We ran r²SCAN on CuCm2O4 [I4/mmm] and found that its formation energy per atom including spin-orbit coupling is -2.717 eV atom⁻¹ and its DOS(E_F) (with SOC) is 0.31 per eV per atom.

We ran r²SCAN on SrCo2Zn3 [P6/mmm] and found that its imaginary part of the interband dielectric function at 3 eV is 7.9 and its imaginary part of the interband dielectric function at 5 eV is 5.6.

We ran r²SCAN on Ba2Pd6GeB [R-3m] and found that its plasma frequency is 2.84 eV, its RMS Fermi velocity is 3.48 ×10⁵ m/s, its ρ_0 × λ is 24.2 ×10⁻¹⁶ Ω m², its smallest principal plasma frequency is 2.58 eV, its highest plasma frequency ω_p in any direction is 2.95 eV and its ρλ along the most favorable axis is 22.4 ×10⁻¹⁶ Ω m².

When KSb(PO4)2 [R-3] is calculated with r²SCAN, the effective mass of electrons in the (001) plane is 0.91 m0 and the electron effective mass along [001] is 1.5 m0.

We ran r²SCAN+rVV10 on Ga6SnTe10 [C2] and found that its effective mass of holes in the b direction is 0.66 m0, its m_h* (5° from c*) is 1.2 m0 and its hole effective mass m_h* at 5° from [100] is 5.5 m0.

We ran r²SCAN on Mg14FeBi [P-6m2] and found that its principal EFG component V_zz at the Fe site is -1.27 ×10²¹ V/m², its asymmetry parameter η of the Fe EFG tensor is 0.20, its principal EFG component V_zz at the Bi site is 8.76 ×10²¹ V/m², its asymmetry parameter η of the Bi EFG tensor is 0.05, its Bi quadrupolar coupling constant C_Q (absolute value) is 89.4 MHz and its highest NQR transition frequency for Bi is 14.9 MHz.

We ran HSE06 on FrK2Au3Bi2 [R-3m] and found that its theoretical energy band gap is 1.2 eV.

When KPuO3Cl [Cmcm] is calculated with r²SCAN+U, the energy above the hull (EAH) is 86 meV per atom and the ρ is 5.06 g cm⁻³.